DFT results

r²SCAN predicts that a neutral Ir vacancy (VIr) (next to 3 Ca and 6 Sn) in CaIrSn (space group P31m, No. 157) (calculated in a cell of 27 atoms) has a density of states within about 0.4 eV of the Fermi level of 0.538 states/eV per atom.
AM05 gives a Ni substitutional on Rh (Ni(Rh)) (site 2 of 2) in VRh6Al (space group P4/mmm, No. 123) (sublattice concentration 1/24) (remark: doubtful: it includes the strain energy of another functional's geometry) a substitution energy of 0.15 eV.
r²SCAN gives the (101) face of Nb5Se4 (space group I4/m, No. 87) (thickness t = 12.9 Å) a work function of 3.78 eV.
HSE predicts that the (001) face of CaAuAl2 (space group Cmcm, No. 63) (thickness t = 7.0 Å) has a work function of 3.99 eV.
GGA-PBEsol predicts that Au substituting for Pd (site 1 of 4) in CoPdNi (space group P3m1) (25% Au) has a density of states within about 0.4 eV of the Fermi level of 1.193 states/eV per atom, a spin polarisation near the Fermi level of -60.80 % and a largest spin moment on one atom of 1.830 μB.
DFT-LDA predicts that a nanosheet of HfSn2Se6 (space group R-3, No. 148) (2-layer) has a calculated band gap of 0.26 eV.
DFT-LDA predicts that the (101) surface of Au4Cu (space group I4/mmm) (5.7 Å film) has a calculated band gap of 0.00 eV.
r²SCAN gives a neutral Sc vacancy in Sc2NbB6 (space group P6/mmm) (27-atom cell) a density of states within about 0.4 eV of the Fermi level of 0.194 states/eV per atom.
r²SCAN predicts that a neutral Pd self-interstitial (Pd(i)) in Zr3Pd3Zn2Al (space group Amm2, No. 38) (calculated in a cell of 27 atoms) has a density of states within about 0.4 eV of the Fermi level of 0.570 states/eV per atom.
r²SCAN gives Ti6Pb2O (space group P-3m1, No. 164) a lattice constant a of 5.976 Å, a lattice constant c of 4.810 Å, a density of 8.012 g/cm³, a mean distance to the nearest neighbour of 2.296 Å and a shortest distance between two atoms of 2.101 Å.
vdW-DF3-opt2 gives neutral Ti on the Ru site (TiRu) in Ti3Ru2Cu (space group P4/mmm, No. 123) (calculated in a cell of 24 atoms) a density of states within about 0.4 eV of the Fermi level of 0.913 states/eV per atom.
HSE gives neutral Au on the Ag site (AuAg) in Au2Ag (space group Pnma, No. 62) (calculated in a cell of 24 atoms) a density of states within about 0.4 eV of the Fermi level of 0.217 states/eV per atom.
HISS+SOC predicts that the (010) face of GaAl2Sb3 (space group Cc, No. 9) (thickness t = 6.5 Å) has a calculated band gap of 0.70 eV.
r²SCAN gives the (110) surface of CuZnAs (space group F-43m) (10.1 Å film) a mean distance to the nearest neighbour of 2.434 Å, a distance between the film's outermost nuclei of 8.678 Å and a shortest distance between two atoms of 2.352 Å.
r²SCAN gives the (100) face of BaCoNiP2 (space group I-4m2, No. 119) (thickness t = 5.7 Å) a work function of 3.60 eV.
r²SCAN gives a neutral Zn vacancy (site 3 of 6) in CdZn6Se7 (space group R3m) (42-atom cell) a mean outward shift of the defect site's first shell of neighbours of -0.109 Å and a largest shift of a host atom of 0.284 Å.
GGA-PBEsol gives the (100) surface of HfSeTe (space group F-43m) (9.7 Å film) (remark: doubtful: the cell's symmetry or starting geometry may have kept it from a lower structure) a surface energy of 0.78 J/m².
r²SCAN gives the (10-10) face of CoCuSn2 (space group P-3m1, No. 164) (thickness t = 13.8 Å) a surface energy of 1.16 J/m².
HISS gives a neutral Co vacancy (VCo) in Ru2CoPtAl4 (space group Cmmm, No. 65) (calculated in a cell of 32 atoms) a density of states within about 0.4 eV of the Fermi level of 0.211 states/eV per atom, a spin polarisation near the Fermi level of -2.91 %, a net spin moment of the cell of 3.439 μB and a largest spin moment on one atom of 1.627 μB.
GGA-PBEsol predicts that a Te substitutional on Se (TeSe) (3-fold site) in LaZr4Se8 (space group R-3m, No. 166) (sublattice concentration 1/16) has a density of states within about 0.4 eV of the Fermi level of 0.411 states/eV per atom.
GGA-PBEsol gives neutral Ca on the Ta site (CaTa) in CaTaNO2 (space group I4/mcm, No. 140) (40-atom supercell, elemental reference states) a formation energy of 6.36 eV.
r²SCAN predicts that the (110) surface of Ti2Ni2AlBi (space group I-42d) (4.1 Å film) has an electron affinity of 3.99 eV.
optPBE-vdW predicts that a Bi substitutional on Ti (BiTi) (14-fold site) in Ti2Ni (space group Fd-3m, No. 227) (sublattice concentration 1/16) has a density of states within about 0.4 eV of the Fermi level of 1.418 states/eV per atom.
r2SCAN+rVV10 predicts that HfSTe (space group P2/m, No. 10) has a volume of 26.7 Å³ per atom.